Relaxed structures from a DFT study of the reaction H* → H(g) (desorption of a radical) at a surface In atom on otherwise clean InAs(110)

They can include metastable forms and reference structures, such as a clean host or a free molecule. Learned potentials proposed many of the starting structures, and made any amorphous part.

A slab (As30H13In30, net moment 1 μB), relaxed in r2SCAN+rVV10 with the first 24 atoms held:
73
Lattice="12.9031 0 0 0 12.1652 0 0 0 25" pbc="T T F"
H 0 1.01 6
H 4.301 1.01 6
H 8.602 1.01 6
H 0 7.093 6
H 4.301 7.093 6
H 8.602 7.093 6
H 2.151 3.679 6.18
H 6.452 3.679 6.18
H 10.753 3.679 6.18
H 2.151 9.761 6.18
H 6.452 9.761 6.18
H 10.753 9.761 6.18
In 0 0 7.429
In 4.301 0 7.429
In 8.602 0 7.429
As 2.151 4.562 7.429
As 6.452 4.562 7.429
As 10.753 4.562 7.429
In 0 6.083 7.429
In 4.301 6.083 7.429
In 8.602 6.083 7.429
As 2.151 10.645 7.429
As 6.452 10.645 7.429
As 10.753 10.645 7.429
In 2.149 2.956 9.54
In 6.453 2.956 9.541
In 10.753 2.96 9.546
In 2.158 9.037 9.543
In 6.444 9.037 9.543
In 10.753 9.04 9.542
As 4.301 1.429 9.603
As 8.603 1.427 9.602
As 12.902 1.427 9.602
As 0.001 7.516 9.603
As 4.301 7.503 9.61
As 8.601 7.516 9.603
As 10.753 4.449 11.729
As 2.149 4.451 11.711
As 6.453 4.451 11.712
In 0.001 5.988 11.73
In 8.601 5.988 11.73
As 2.153 10.518 11.732
As 6.449 10.518 11.732
As 10.753 10.527 11.727
In 0.004 12.065 11.727
In 4.301 12.062 11.725
In 8.599 12.064 11.727
In 4.301 5.98 11.752
As 0.027 1.472 13.844
As 8.574 1.471 13.845
As 4.301 1.456 13.853
As 0.009 7.536 13.869
As 4.3 7.45 13.899
As 8.592 7.536 13.87
In 2.182 3.034 13.978
In 6.419 3.035 13.979
In 10.752 2.966 13.958
In 2.197 9.035 13.968
In 6.403 9.035 13.968
In 10.752 9.057 13.965
In 0.01 11.652 15.528
In 8.591 11.652 15.528
In 0.01 5.553 15.581
In 8.593 5.552 15.581
In 4.301 11.648 15.555
In 4.302 5.982 16.138
As 2.193 4.348 16.23
As 6.411 4.345 16.232
As 10.753 4.275 16.264
As 2.149 10.36 16.268
As 6.453 10.359 16.268
As 10.752 10.383 16.257
H 4.302 7.082 17.481

A slab (As30H13In30, net moment 1 μB), relaxed in r2SCAN+rVV10 with the first 24 atoms held:
73
Lattice="12.9031 0 0 0 12.1652 0 0 0 25" pbc="T T F"
H 0 1.01 6
H 4.301 1.01 6
H 8.602 1.01 6
H 0 7.093 6
H 4.301 7.093 6
H 8.602 7.093 6
H 2.151 3.679 6.18
H 6.452 3.679 6.18
H 10.753 3.679 6.18
H 2.151 9.761 6.18
H 6.452 9.761 6.18
H 10.753 9.761 6.18
In 0 0 7.429
In 4.301 0 7.429
In 8.602 0 7.429
As 2.151 4.562 7.429
As 6.452 4.562 7.429
As 10.753 4.562 7.429
In 0 6.083 7.429
In 4.301 6.083 7.429
In 8.602 6.083 7.429
As 2.151 10.645 7.429
As 6.452 10.645 7.429
As 10.753 10.645 7.429
In 6.453 2.937 9.517
In 2.153 2.951 9.536
In 10.753 2.951 9.538
In 2.155 9.03 9.534
In 6.44 9.036 9.54
In 10.759 9.037 9.537
As 0.002 1.429 9.603
As 4.3 1.421 9.61
As 8.605 1.42 9.61
As 0 7.509 9.608
As 4.3 7.5 9.616
As 8.601 7.522 9.597
As 2.145 4.434 11.722
As 10.755 4.434 11.731
As 6.451 4.453 11.677
In 0.002 5.974 11.729
In 4.287 5.965 11.744
In 8.611 5.972 11.699
As 2.144 10.51 11.725
As 6.445 10.506 11.742
As 10.761 10.53 11.72
In 4.293 12.043 11.724
In 8.595 12.043 11.726
In 0.007 12.068 11.725
As 8.609 7.56 13.818
As 4.274 1.424 13.874
As 8.597 1.434 13.872
As 0.035 1.455 13.863
In 6.425 2.93 13.85
In 10.763 2.944 13.947
As 4.299 7.437 13.905
As 0.012 7.505 13.884
In 2.187 9.028 13.946
In 10.782 9.061 13.943
In 2.176 3.036 13.986
In 6.396 9.025 13.975
In 8.753 5.615 15.525
In 0.01 11.631 15.54
In 8.595 11.603 15.549
In 0.01 5.531 15.594
In 4.296 11.605 15.569
As 6.352 4.655 15.84
In 4.007 6.052 16.163
As 2.125 4.232 16.321
As 10.766 4.218 16.296
As 2.143 10.319 16.271
As 6.45 10.323 16.291
As 10.762 10.341 16.266
H 4.241 7.084 17.532
